Simulation summary

gaseous GaH(NMe2)2, name: bis(dimethylamido)hydridogallium; ωB97M-V//ωB97X-D3(BJ); energy change of the cation on relaxation from the neutral geometry: -0.28 eV
interstitial O in amorphous In-Zn oxide (In:Zn = 1:5), at a site where it rests at charge 0 as a peroxide ion, with O bonded to In at 2.19 Å, Zn at 2.32 Å, and O bonded to Zn at 1.99 Å, Zn at 2.02 Å, In at 2.34 Å; HISS (remark: a learned potential made the glass; not checked against measurements, and a related check on crystals missed; one site in one model; includes a lasting rearrangement of the glass); charge-state transition level (0/2−) under the CBM: 1.56 eV; charge-state transition level (0/2−) referenced to the VBM: 1.36 eV
Sn(NMe2)4 adsorbed on β-Si3N4(0001) with 6.0 F and 6.0 NH per nm², coverage 0.67 per nm², intact; r2SCAN+rVV10; E_def(surface): 0.03 eV; deformation energy of the adsorbate: 0.19 eV; interaction term of the adsorption energy, with adsorbate and surface in their deformed geometries: -0.91 eV; ΔEc,nl on adsorption (nonlocal dispersion term): -0.58 eV
the gas-phase dissociative ionization e⁻ + WF5(SMe) → WF5⁺ + SMe + 2 e⁻; B2GP-PLYP-D3(BJ)//ωB97X-D3(BJ) (remark: not checked against measurements); thermodynamic threshold (T = 0 K): 11.48 eV
amorphous AlOF, vacancy left by removing a top Al atom (originally bonded to 4 F and 2 O) and 3 F, in a rebuilt form of the surface, 1.39 nm² cell; rev-vdW-DF2//r2SCAN+rVV10 (remark: not checked against measurements; one site of one small amorphous model); change in energy once the other metal atoms can change sites: -0.59 eV
amorphous Ga-Zn oxide (Ga:Zn = 2:1), Ga atom (neighbours O at 1.87, 1.87, 1.98 and 2.12 Å; H at 1.73 Å; nearest metal Zn at 3.02 Å; 1.63 Å from the defect) at an O vacancy holding two H (charge +2; as one H on metal and a hydroxyl; the missing O was bonded to 3 Ga; nearest metals Ga at 1.6 Å, Ga at 2.0 Å, Ga at 2.3 Å, Zn at 3.1 Å and Ga at 3.2 Å); DFT (r2SCAN) (remark: such values missed their lab check; a learned potential made the glass); ⁷¹Ga QCC (C_Q): 12.4 MHz; asymmetry parameter of the nuclear quadrupole interaction: 0.65
Si replacing Ni at a (011) twin boundary in NiSi (MnP-type), 3.01 solute atoms per nm²; DFT (r2SCAN); minimum Si-Si internuclear distance: 2.42 Å; minimum Si-Ni distance: 2.46 Å; Bader charge of the Si solute: 0.09 e; Δδn (normal expansion, relative to clean GB): 0.29 Å
gas-phase dissociation GaH3(thf) → GaH2(thf) + H, thf: tetrahydrofuran; CCSD(T)//ωB97X-D3(BJ) (remark: not checked against measurements); BDE(0 K): 3.57 eV
non-crystalline Al₂O₃ with 7.2 surface OH groups per square nanometer, HCOOH adsorbed, 1.11 nm² cell; ωB97M-V//r2SCAN+rVV10 (remark: not checked against measurements; includes a surface proton's move; one patch of a glass that a learned potential made; the slab has a lower form); E_ads of the molecule (negative = bound): -1.23 eV
amorphous InGaZnO4 of low density (5.53 g/cm³), O atom (bonded to 2 In and 1 Zn; 4.00 Å from the defect) at an O vacancy holding two H (charge +2; as one H on metal and a hydroxyl; the missing O was bonded to 4 In; nearest metals In at 2.3 Å, In at 2.3 Å, In at 2.3 Å, In at 2.6 Å and Ga at 3.6 Å); DFT (r2SCAN) (remark: such values missed their lab check; a learned potential made the glass); ¹⁷O quadrupole coupling C_Q (eQV_zz/h): 5.25 MHz; asymmetry parameter of the nuclear quadrupole interaction: 0.50
tetragonal titanium hydride, r2SCAN structure; LAK + Boltzmann transport with a constant mean free path (remark: not checked against measurements); transverse orbital magnetoresistance ratio averaged over three axes for field times mean free path of 100 T nm: 1.3 %; transverse orbital magnetoresistance ratio averaged over three axes for field times mean free path of 1000 T nm: 60 %; orbital Δρ/ρ (B ∥ I, three-axis average, Bℓ = 100 T nm): 0.68 %; orbital Δρ/ρ (B ∥ I, three-axis average, Bℓ = 1000 T nm): 21 %
β-PdZn [P4/mmm], r2SCAN structure; HSE06 + Boltzmann transport with a constant relaxation time (remark: the same calculation in r2SCAN missed its lab check on Hall coefficients for a constant mean free path; the mean Hall coefficient's sign depends on the scattering that is assumed; so anisotropic that a polycrystal's value can lie far from the mean); ordinary low-field Hall coefficient RH for B ∥ a at 295 K (negative for electrons): -0.206 ×10⁻¹⁰ m³/C; low-field ordinary Hall coeff. (295 K, B ∥ c, n-type negative): 1.27 ×10⁻¹⁰ m³/C; directionally averaged low-field Hall coefficient R0 at T = 295 K: 0.287 ×10⁻¹⁰ m³/C
Si nitride Si-N scission by H₃PO₄ (Si(NH₂)₂F-NH₂ cluster, aqueous phase), 3 further explicit waters, etchant at 1 mol/L, associative path; PBE0-D3(BJ)/SMD//B3LYP-D4 (remark: this method missed its lab check; the change with temperature is unreliable; ωB97M-V's Si-N barriers are far below those from measured etch rates); log10 of the per-bond transition state theory rate in s⁻¹ at 80 °C in 1 M etchant: 6.3; log10 of the per-bond transition state theory rate in s⁻¹ at 160 °C in 1 M etchant: 7.8
4H-silicon carbide [P6₃mc], (Fᵢ + N_C) complex, 4H polytype, charge 0, on the C site with 4 Si at 1.89 Å, atom: Si with 1 F at 1.80 Å, 3 C at 1.89 to 1.92 Å and 1 N at 2.02 Å, 1.8 Å from the defect; HSE06 ΔSCF on r2SCAN geometries (remark: such values missed their lab check; the frozen core may make Si's shifts 10 to 20% too large); Si 2p binding energy shift with respect to the corresponding site in the pristine bulk: 0.95 eV; Si 2p core-level shift with respect to the site-averaged pristine bulk value: 0.96 eV
HfO₂:Sc (Pca2₁, 6.25% cation-site substitution, 1.56% of O sites vacant for charge balance), (001) film at +1% biaxial strain, one quasi-random Hf30Sc2O63 cell; DFT (r2SCAN) (remark: not checked against measurements); calculated band gap (counting any defect levels): 3.99 eV
entrance-channel complex for gas-phase formation of Mo(SiClF₂)Cl₃ from MoCl₄ and SiF₂ by insertion, triplet; ωB97X-D3(BJ); scissile Mo–Cl bond distance: 2.30 Å; Mo-Cl Mayer bond order (bond broken by the reaction): 0.87; molybdenum–silicon distance for the bond that the reaction forms: 3.39 Å; Mo-Si Mayer bond order (bond formed by the reaction): 0.05; silicon–chlorine distance for the bond that the reaction forms: 2.66 Å; Si-Cl Mayer bond order (bond formed by the reaction): 0.32